Simulation summary

r²SCAN run on Y3Ga5O12 garnet finished: O 2p orbital occupancy per atom = 5.0, band center ε_2p − E_VBM of occupied O states = -1.73 eV
r²SCAN run on CaAuGaAl (C2/m) finished: Au 5d orbital occupancy per atom = 9.6, centre of gravity of the occupied Au 5d states with respect to the Fermi energy = -5.47 eV, Ga 4s orbital occupancy per atom = 1.3, centre of gravity of the occupied Ga 4s states with respect to the Fermi energy = -6.43 eV, Ga 4p orbital occupancy per atom = 2.6, centre of gravity of the occupied Ga 4p states with respect to the Fermi energy = -2.89 eV
r²SCAN run on La3Rh8In (R3m) finished: La 5d orbital occupancy per atom = 2.2, centre of gravity of the occupied La 5d states with respect to the Fermi energy = -2.53 eV, La 4f orbital occupancy per atom = 0.2, centre of gravity of the occupied La 4f states with respect to the Fermi energy = -1.72 eV, Rh 4d orbital occupancy per atom = 8.3, centre of gravity of the occupied Rh 4d states with respect to the Fermi energy = -2.25 eV
r²SCAN run on La6CO2N3 (C2/m) finished: O 2p orbital occupancy per atom = 4.8, centre of gravity of the occupied O 2p states with respect to the Fermi energy = -4.42 eV, N 2p orbital occupancy per atom = 4.0, centre of gravity of the occupied N 2p states with respect to the Fermi energy = -2.45 eV
r2SCAN+rVV10 run on LaAgSnSe3 (P21/m, no. 11) finished: Ag 4d orbital occupancy per atom = 9.8, band center ε_4d − E_VBM of occupied Ag states = -4.13 eV, La 5d orbital occupancy per atom = 1.8, La 4f orbital occupancy per atom = 0.2, band center ε_4f − E_VBM of occupied La states = -1.66 eV, Sn 5s orbital occupancy per atom = 1.9
r²SCAN run on Ba5Sn2 (Ibam, no. 72) finished: Ba 5p orbital occupancy per atom = 6.0, centre of gravity of the occupied Ba 5p states with respect to the Fermi energy = -14.52 eV, Sn 5s orbital occupancy per atom = 1.7, centre of gravity of the occupied Sn 5s states with respect to the Fermi energy = -6.59 eV, Sn 5p orbital occupancy per atom = 4.3, centre of gravity of the occupied Sn 5p states with respect to the Fermi energy = -1.26 eV
r2SCAN+rVV10 run on BaMnSnSe4 (Fdd2) finished: Sn 5p orbital occupancy per atom = 2.1, Se 4p orbital occupancy per atom = 4.9, band center ε_4p − E_VBM of occupied Se states = -1.98 eV
r²SCAN run on FrRb2Ga9 (I-4m2) finished: Rb 4p orbital occupancy per atom = 6.0, band center ε_4p − E_VBM of occupied Rb states = -12.78 eV, Ga 4s orbital occupancy per atom = 1.1, band center ε_4s − E_VBM of occupied Ga states = -6.17 eV, Ga 4p orbital occupancy per atom = 2.2, band center ε_4p − E_VBM of occupied Ga states = -3.04 eV
r²SCAN run on LaRhIr2B2 (Cmmm) finished: La 5d orbital occupancy per atom = 2.1, centre of gravity of the occupied La 5d states with respect to the Fermi energy = -3.47 eV, La 4f orbital occupancy per atom = 0.3, centre of gravity of the occupied La 4f states with respect to the Fermi energy = -2.39 eV, Rh 4d orbital occupancy per atom = 8.1, centre of gravity of the occupied Rh 4d states with respect to the Fermi energy = -3.21 eV
r²SCAN run on LaYNiRh (Amm2, no. 38) finished: Ni 3d orbital occupancy per atom = 8.9, centre of gravity of the occupied Ni 3d states with respect to the Fermi energy = -1.73 eV, Rh 4d orbital occupancy per atom = 8.5, centre of gravity of the occupied Rh 4d states with respect to the Fermi energy = -2.43 eV
r2SCAN+rVV10 run on SrPdBi (Pnma, no. 62) finished: Pd 4d orbital occupancy per atom = 9.5, centre of gravity of the occupied Pd 4d states with respect to the Fermi energy = -2.65 eV, Bi 6s orbital occupancy per atom = 1.8, centre of gravity of the occupied Bi 6s states with respect to the Fermi energy = -10.98 eV, Bi 6p orbital occupancy per atom = 4.0, centre of gravity of the occupied Bi 6p states with respect to the Fermi energy = -2.48 eV
r2SCAN+rVV10 run on C17H15BF2N2O2 (P-1, no. 2) finished: O 2p orbital occupancy per atom = 4.3, band center ε_2p − E_VBM of occupied O states = -5.05 eV, N 2p orbital occupancy per atom = 3.3, band center ε_2p − E_VBM of occupied N states = -5.14 eV, F 2p orbital occupancy per atom = 5.5, band center ε_2p − E_VBM of occupied F states = -5.45 eV
r²SCAN run on Pt11In5 (P2/m) finished: Pt 5d orbital occupancy per atom = 9.0, centre of gravity of the occupied Pt 5d states with respect to the Fermi energy = -3.10 eV, In 5s orbital occupancy per atom = 1.1, centre of gravity of the occupied In 5s states with respect to the Fermi energy = -6.58 eV, In 5p orbital occupancy per atom = 2.1, centre of gravity of the occupied In 5p states with respect to the Fermi energy = -4.65 eV
r²SCAN run on Lu4Zr3O12 (P-1, no. 2) finished: Lu 5d orbital occupancy per atom = 1.2, band center ε_5d − E_VBM of occupied Lu states = -2.74 eV, Lu 4f orbital occupancy per atom = 14, band center ε_4f − E_VBM of occupied Lu states = -1.52 eV, Zr 4d orbital occupancy per atom = 1.7, band center ε_4d − E_VBM of occupied Zr states = -3.16 eV
r²SCAN run on Sr2Ca2In2N (I41/amd) finished: In 5s orbital occupancy per atom = 1.5, centre of gravity of the occupied In 5s states with respect to the Fermi energy = -5.05 eV, In 5p orbital occupancy per atom = 3.0, centre of gravity of the occupied In 5p states with respect to the Fermi energy = -1.15 eV, N 2p orbital occupancy per atom = 4.9, centre of gravity of the occupied N 2p states with respect to the Fermi energy = -1.88 eV
r²SCAN run on ScAlSi (Pnma, no. 62) finished: Sc 3d orbital occupancy per atom = 2.1, centre of gravity of the occupied Sc 3d states with respect to the Fermi energy = -2.13 eV, Al 3p orbital occupancy per atom = 2.2, centre of gravity of the occupied Al 3p states with respect to the Fermi energy = -4.68 eV, Si 3p orbital occupancy per atom = 3.1, centre of gravity of the occupied Si 3p states with respect to the Fermi energy = -3.93 eV